Computed values

compound	system	method	remark	quadrupole coupling C_Q of ¹⁷O [MHz]	field-gradient asymmetry η
low-density amorphous structure of InGaZnO4 at 5.24 grams per cubic centimetre	O atom (bonded to 1 Ga and 2 Zn; to 1 In and 2 Zn without the defect; 2.41 Å from the defect) at an O vacancy (charge +2; the missing O was bonded to 2 Ga and 1 Zn; nearest metals Ga at 1.8 Å, Ga at 2.0 Å, Zn at 2.3 Å, Zn at 3.0 Å and Zn at 3.7 Å)	DFT-r2SCAN	such values missed their lab check; a learned potential made the glass; includes a lasting rearrangement of the glass	4.47	0.50